DFT results

hexagonal CuNi3Co3 (P63/m, hexagonal) | LDA | density of states within about 0.4 eV of the Fermi level: 1.233 states/eV per atom | spin polarisation near the Fermi level: -64.36 % | largest spin moment on one atom: 1.566 μB
Ti2CF2 (P-3m1) | LDA | density of states within about 0.4 eV of the Fermi level: 0.344 states/eV per atom
tetragonal Bi2Pd4Sr (I4/mcm, tetragonal), neutral bismuth on the palladium site, 28-atom cell | r2SCAN | density of states within about 0.4 eV of the Fermi level: 0.466 states/eV per atom
tetragonal SnZn2AuSr (I4mm, tetragonal), neutral vacancy on the gold sublattice, 25-atom cell | r2SCAN | density of states within about 0.4 eV of the Fermi level: 0.354 states/eV per atom
cubic ZnNiCoTi (F-43m, cubic) | r2SCAN | density of states within about 0.4 eV of the Fermi level: 0.731 states/eV per atom
hexagonal Ni2PdCo (P-6m2, hexagonal) | r²SCAN+rVV10 | density of states within about 0.4 eV of the Fermi level: 1.056 states/eV per atom | spin polarisation near the Fermi level: -68.16 % | largest spin moment on one atom: 2.087 μB
Hf2Se3Te (P3m1), neutral Hf vacancy (site 3 of 4), 36-atom cell | vdW-DF-C09 | density of states within about 0.4 eV of the Fermi level: 0.138 states/eV per atom
Ba2ZnAl (R3m) | vdW-DF2 | density of states within about 0.4 eV of the Fermi level: 1.166 states/eV per atom
hexagonal ZnMgSr (P-6m2, hexagonal), substitutional copper impurity at the zinc site, 1 in 12 | r²SCAN+D3(BJ) | density of states within about 0.4 eV of the Fermi level: 0.700 states/eV per atom
tetragonal manganese monoboride (MnB) (I41/amd, tetragonal) | r2SCAN | density of states within about 0.4 eV of the Fermi level: 0.336 states/eV per atom | spin polarisation near the Fermi level: -0.73 % | largest spin moment on one atom: 2.337 μB
trigonal TaTiGe (P31m, trigonal), substitutional niobium impurity at the titanium site, 1 in 9 | PBEsol | density of states within about 0.4 eV of the Fermi level: 0.804 states/eV per atom
cubic Al4MgCa (F-43m, cubic), substitutional cadmium impurity at the aluminum site, 6.25% Cd | r²SCAN+rVV10 | density of states within about 0.4 eV of the Fermi level: 0.480 states/eV per atom
hexagonal FeMn3Sc2 (P63/mmc, hexagonal), neutral scandium on the iron site, 36-atom cell | PBEsol | density of states within about 0.4 eV of the Fermi level: 1.117 states/eV per atom | spin polarisation near the Fermi level: 2.43 % | net spin moment of the cell: 5.026 μB | largest spin moment on one atom: 0.979 μB
tetragonal ordered RuGe0.125Si0.875 (P4/mmm, tetragonal), substitutional antimony impurity at the silicon site (site 5 of 5), 14.3% Sb | HSE06 | density of states within about 0.4 eV of the Fermi level: 0.166 states/eV per atom
tetragonal Fe5Sb4 (I4/m, tetragonal), neutral interstitial iron, 27-atom cell | PBEsol | density of states within about 0.4 eV of the Fermi level: 0.879 states/eV per atom | spin polarisation near the Fermi level: -25.06 % | net spin moment of the cell: 23.95 μB | largest spin moment on one atom: 2.281 μB
trigonal Bi4InSe7 (P-3m1, trigonal), neutral vacancy on the bismuth sublattice (site 2 of 2), 36-atom cell | r²SCAN+SOC (remark: doubtful: the average over energy may be far from the value at the Fermi level itself, and can even change the other way) | density of states within about 0.4 eV of the Fermi level: 0.373 states/eV per atom
orthorhombic Al3NbTi2 (Cmmm, orthorhombic), substitutional zinc impurity at the aluminum site (next to 4 Al, 2 Nb and 6 Ti), 1 in 18 | GAM | density of states within about 0.4 eV of the Fermi level: 0.724 states/eV per atom
LaScHfPt2 (F222) | r2SCAN | density of states within about 0.4 eV of the Fermi level: 0.834 states/eV per atom | shear modulus (Hill average): 28.08 GPa | Young's modulus (Hill average): 77.82 GPa | Poisson's ratio (Hill average): 0.386 | longitudinal speed of sound in a polycrystal: 3.718 km/s | transverse speed of sound in a polycrystal: 1.604 km/s
trigonal Mo2W3TaN6 (P3m1, trigonal), neutral vacancy on the nitrogen sublattice (site 6 of 6), 48-atom cell | r2SCAN | density of states within about 0.4 eV of the Fermi level: 0.589 states/eV per atom
orthorhombic ZrI2Cl (Amm2, orthorhombic) | rev-vdW-DF2 | density of states within about 0.4 eV of the Fermi level: 0.601 states/eV per atom
monoclinic TiPt2Ni2Si3 (P2, monoclinic) | LDA | density of states within about 0.4 eV of the Fermi level: 0.562 states/eV per atom
Ti2MnRh2CuGa2 (P-4m2), neutral Rh-on-Cu antisite, 32-atom cell | r2SCAN | density of states within about 0.4 eV of the Fermi level: 0.357 states/eV per atom
monoclinic NiPdFe3Mn (Pm, monoclinic), substitutional cobalt impurity at the palladium site, 1 in 6 | r²SCAN+rVV10 | density of states within about 0.4 eV of the Fermi level: 0.664 states/eV per atom | spin polarisation near the Fermi level: -59.81 %
CrB-type tungsten monoboride | GAM | density of states within about 0.4 eV of the Fermi level: 0.385 states/eV per atom
SrRu2P2 (I4/mmm), Cu substituting for Ru, 1 in 10 | HSE06 | density of states within about 0.4 eV of the Fermi level: 0.248 states/eV per atom
orthorhombic PdFe7B4 (Imma, orthorhombic), middle pair | PBEsol | density of states within about 0.4 eV of the Fermi level: 0.764 states/eV per atom | spin polarisation near the Fermi level: -18.70 % | net spin moment of the cell: 25.55 μB | largest spin moment on one atom: 2.075 μB | interaction energy of the pair (negative for attraction): -0.213 eV
MgAgSb (I-4c2) | mBEEF | density of states within about 0.4 eV of the Fermi level: 0.091 states/eV per atom
tetragonal Co2RhTi (P4/mmm, tetragonal), neutral titanium on the rhodium site, 32-atom cell | HSE06 | density of states within about 0.4 eV of the Fermi level: 0.508 states/eV per atom
rhombohedral TaZr3Y3N8 (R-3m, rhombohedral), neutral interstitial yttrium, 60-atom cell | PBEsol (remark: doubtful) | density of states within about 0.4 eV of the Fermi level: 0.154 states/eV per atom
Cu3Au-type Cu3Pt, substitutional molybdenum impurity at the platinum site, 1 in 8 | HISS | density of states within about 0.4 eV of the Fermi level: 0.315 states/eV per atom
Zr4AuGaN2 (P-6m2), neutral Ga vacancy, 32-atom cell | PBEsol | density of states within about 0.4 eV of the Fermi level: 0.593 states/eV per atom
rhombohedral Mn3GeC (R-3m, rhombohedral) | LDA | density of states within about 0.4 eV of the Fermi level: 0.835 states/eV per atom | spin polarisation near the Fermi level: -30.48 % | largest spin moment on one atom: 3.404 μB